Computed values

SevenNet-0 (machine-learned potential) run on TiMoAgAl in Pmmm (remark: doubtful: it relaxed to a cell whose proportions differ from the given one's by over 8%) finished: bulk modulus B_0 = 128 GPa
MACE-MPA-0 (machine-learned potential) run on NiAuAg2 in R3m finished: bulk modulus B_0 = 104 GPa
PET-OMat-S (machine-learned potential) run on MgHfAuZn in F-43m finished: bulk modulus B_0 = 103 GPa
GFN1-xTB (tight binding) run on Cu2ZnI2Cl2 in Cmm2 finished: bulk modulus B_0 = 31 GPa